DFT results

| formula | symmetry | functional | N(E_F) with SOC [per eV per atom] |
|---|---|---|---|
| Ba2Pd3Sn5 | Ibam | r2SCAN | 0.38 |